[r²SCAN+D3(BJ)] LaSc3H4I8 (Imm2): volume = 25.3 Å³ per atom